Compound  Space group  System  Functional  Result
Hg2ZnSe3  Cc  temperature: 300, mass of: Hg, mass: 112.4  Boltzmann equation in r²SCAN+rVV10, with Hg's mass set to 112.4  average phonon linewidth-to-frequency ratio at 300 K from the r2SCAN Boltzmann transport equation with the mass of one element modified 10.25 %
SrFeO4  I41/a  temperature: 300, mass of: Fe, mass: 101.1  Boltzmann equation in r²SCAN, with Fe's mass set to 101.1  average phonon linewidth-to-frequency ratio at 300 K from the r2SCAN Boltzmann transport equation with the mass of one element modified 3.91 %; wave-like tunneling fraction of the lattice thermal conductivity at 300 K from the Boltzmann transport equation in r2SCAN with the mass of one element altered 17.69 %; r2SCAN BTE 4ph share of heat-carrying phonon scattering at T = 300 K with mass substitution on one element 14.5 %; mean free path Λ50 at which the normalized cumulative κ_lat reaches 0.5 (r²SCAN BTE, one element's mass modified, T = 300 K) 6.5 nm
Y2PbTe  I41/amd  temperature: 300, mass of: Pb, mass: 127.6  Boltzmann equation in r²SCAN+rVV10, with Pb's mass set to 127.6  average phonon linewidth-to-frequency ratio at 300 K from the r2SCAN Boltzmann transport equation with the mass of one element modified 0.52 %; wave-like tunneling fraction of the lattice thermal conductivity at 300 K from the Boltzmann transport equation in r2SCAN with the mass of one element altered 2.61 %; r2SCAN BTE 4ph share of heat-carrying phonon scattering at T = 300 K with mass substitution on one element 12.9 %; mean free path Λ50 at which the normalized cumulative κ_lat reaches 0.5 (r²SCAN BTE, one element's mass modified, T = 300 K) 41.7 nm
Hf7B6CN2  Cmmm  temperature: 300, mass of: Hf, mass: 45.0  Boltzmann equation in r²SCAN, with Hf's mass set to 45  average phonon linewidth-to-frequency ratio at 300 K from the r2SCAN Boltzmann transport equation with the mass of one element modified 0.43 %; wave-like tunneling fraction of the lattice thermal conductivity at 300 K from the Boltzmann transport equation in r2SCAN with the mass of one element altered 1.14 %; r2SCAN BTE 4ph share of heat-carrying phonon scattering at T = 300 K with mass substitution on one element 3.2 %; mean free path Λ50 at which the normalized cumulative κ_lat reaches 0.5 (r²SCAN BTE, one element's mass modified, T = 300 K) 77.0 nm
Sc2SiS  R-3m  temperature: 300, grain: 20, mass of: S, mass: 128.0  Boltzmann equation in r²SCAN, with S's mass set to 128  average phonon linewidth-to-frequency ratio at 300 K from the r2SCAN Boltzmann transport equation with the mass of one element modified 0.83 %; wave-like tunneling fraction of the lattice thermal conductivity at 300 K from the Boltzmann transport equation in r2SCAN with the mass of one element altered 1.03 %; r2SCAN BTE 4ph share of heat-carrying phonon scattering at T = 300 K with mass substitution on one element 6.6 %; mean free path Λ50 at which the normalized cumulative κ_lat reaches 0.5 (r²SCAN BTE, one element's mass modified, T = 300 K) 24.7 nm
stannite Cu2HgGeTe4  I-42m  temperature: 300, mass of: Hg, mass: 65.4  Boltzmann equation in r²SCAN+rVV10, with Hg's mass set to 65.4  average phonon linewidth-to-frequency ratio at 300 K from the r2SCAN Boltzmann transport equation with the mass of one element modified 1.82 %; wave-like tunneling fraction of the lattice thermal conductivity at 300 K from the Boltzmann transport equation in r2SCAN with the mass of one element altered 1.97 %; r2SCAN BTE 4ph share of heat-carrying phonon scattering at T = 300 K with mass substitution on one element 23.3 %; mean free path Λ50 at which the normalized cumulative κ_lat reaches 0.5 (r²SCAN BTE, one element's mass modified, T = 300 K) 71.0 nm
Gd4AsSe3  I4/mmm  temperature: 300, mass of: Gd, mass: 78.0  Boltzmann equation in r²SCAN, with Gd's mass set to 78  average phonon linewidth-to-frequency ratio at 300 K from the r2SCAN Boltzmann transport equation with the mass of one element modified 0.49 %; wave-like tunneling fraction of the lattice thermal conductivity at 300 K from the Boltzmann transport equation in r2SCAN with the mass of one element altered 0.99 %; r2SCAN BTE 4ph share of heat-carrying phonon scattering at T = 300 K with mass substitution on one element 17.0 %; mean free path Λ50 at which the normalized cumulative κ_lat reaches 0.5 (r²SCAN BTE, one element's mass modified, T = 300 K) 51.0 nm
NiWO4  P2/c  temperature: 300, mass of: W, mass: 59.0  Boltzmann equation in r²SCAN, with W's mass set to 59  average phonon linewidth-to-frequency ratio at 300 K from the r2SCAN Boltzmann transport equation with the mass of one element modified 1.50 %; wave-like tunneling fraction of the lattice thermal conductivity at 300 K from the Boltzmann transport equation in r2SCAN with the mass of one element altered 3.48 %; r2SCAN BTE 4ph share of heat-carrying phonon scattering at T = 300 K with mass substitution on one element 4.0 %; mean free path Λ50 at which the normalized cumulative κ_lat reaches 0.5 (r²SCAN BTE, one element's mass modified, T = 300 K) 27.9 nm
Ba3Ga3N5  C2/c  temperature: 300, mass of: Ba, mass: 226.0  Boltzmann equation in r²SCAN, with Ba's mass set to 226  average phonon linewidth-to-frequency ratio at 300 K from the r2SCAN Boltzmann transport equation with the mass of one element modified 2.20 %; wave-like tunneling fraction of the lattice thermal conductivity at 300 K from the Boltzmann transport equation in r2SCAN with the mass of one element altered 23.61 %; r2SCAN BTE 4ph share of heat-carrying phonon scattering at T = 300 K with mass substitution on one element 8.4 %; mean free path Λ50 at which the normalized cumulative κ_lat reaches 0.5 (r²SCAN BTE, one element's mass modified, T = 300 K) 7.0 nm
CaMn2Bi2  P-3m1  temperature: 300, mass of: Bi, mass: 74.9  Boltzmann equation in r²SCAN, with Bi's mass set to 74.9  average phonon linewidth-to-frequency ratio at 300 K from the r2SCAN Boltzmann transport equation with the mass of one element modified 1.73 %; wave-like tunneling fraction of the lattice thermal conductivity at 300 K from the Boltzmann transport equation in r2SCAN with the mass of one element altered 3.41 %; r2SCAN BTE 4ph share of heat-carrying phonon scattering at T = 300 K with mass substitution on one element 9.6 %; mean free path Λ50 at which the normalized cumulative κ_lat reaches 0.5 (r²SCAN BTE, one element's mass modified, T = 300 K) 24.4 nm
CdZnPb2As4  I-4  temperature: 300, mass of: Pb, mass: 118.7  Boltzmann equation in r²SCAN+rVV10, with Pb's mass set to 118.7  average phonon linewidth-to-frequency ratio at 300 K from the r2SCAN Boltzmann transport equation with the mass of one element modified 1.31 %; wave-like tunneling fraction of the lattice thermal conductivity at 300 K from the Boltzmann transport equation in r2SCAN with the mass of one element altered 1.10 %; r2SCAN BTE 4ph share of heat-carrying phonon scattering at T = 300 K with mass substitution on one element 20.4 %; mean free path Λ50 at which the normalized cumulative κ_lat reaches 0.5 (r²SCAN BTE, one element's mass modified, T = 300 K) 198.6 nm
HgCdSeS  R3m  temperature: 300, mass of: Hg, mass: 24.3  Boltzmann equation in r²SCAN, with Hg's mass set to 24.3  average phonon linewidth-to-frequency ratio at 300 K from the r2SCAN Boltzmann transport equation with the mass of one element modified 9.67 %
Mn2CrSbO6  R3  temperature: 300, mass of: Mn, mass: 300.0  Boltzmann equation in r²SCAN, with Mn's mass set to 300  average phonon linewidth-to-frequency ratio at 300 K from the r2SCAN Boltzmann transport equation with the mass of one element modified 1.46 %; wave-like tunneling fraction of the lattice thermal conductivity at 300 K from the Boltzmann transport equation in r2SCAN with the mass of one element altered 2.39 %; r2SCAN BTE 4ph share of heat-carrying phonon scattering at T = 300 K with mass substitution on one element 13.4 %; mean free path Λ50 at which the normalized cumulative κ_lat reaches 0.5 (r²SCAN BTE, one element's mass modified, T = 300 K) 112.8 nm
Sc3AuN  Imma  temperature: 300, grain: 20, mass of: Au, mass: 45.0  Boltzmann equation in r²SCAN, with Au's mass set to 45  average phonon linewidth-to-frequency ratio at 300 K from the r2SCAN Boltzmann transport equation with the mass of one element modified 1.20 %; wave-like tunneling fraction of the lattice thermal conductivity at 300 K from the Boltzmann transport equation in r2SCAN with the mass of one element altered 4.00 %; r2SCAN BTE 4ph share of heat-carrying phonon scattering at T = 300 K with mass substitution on one element 13.0 %; mean free path Λ50 at which the normalized cumulative κ_lat reaches 0.5 (r²SCAN BTE, one element's mass modified, T = 300 K) 14.6 nm
delafossite PdRhO2  -  temperature: 300, mass of: O, mass: 48.0  Boltzmann equation in r²SCAN, with O's mass set to 48  average phonon linewidth-to-frequency ratio at 300 K from the r2SCAN Boltzmann transport equation with the mass of one element modified 0.46 %; wave-like tunneling fraction of the lattice thermal conductivity at 300 K from the Boltzmann transport equation in r2SCAN with the mass of one element altered 0.16 %; r2SCAN BTE 4ph share of heat-carrying phonon scattering at T = 300 K with mass substitution on one element 12.6 %; mean free path Λ50 at which the normalized cumulative κ_lat reaches 0.5 (r²SCAN BTE, one element's mass modified, T = 300 K) 89.9 nm
Sc2SiTe  R-3m  temperature: 300, mass of: Te, mass: 28.1  Boltzmann equation in r²SCAN+rVV10, with Te's mass set to 28.1  average phonon linewidth-to-frequency ratio at 300 K from the r2SCAN Boltzmann transport equation with the mass of one element modified 0.53 %; wave-like tunneling fraction of the lattice thermal conductivity at 300 K from the Boltzmann transport equation in r2SCAN with the mass of one element altered 0.53 %; r2SCAN BTE 4ph share of heat-carrying phonon scattering at T = 300 K with mass substitution on one element 9.4 %; mean free path Λ50 at which the normalized cumulative κ_lat reaches 0.5 (r²SCAN BTE, one element's mass modified, T = 300 K) 32.5 nm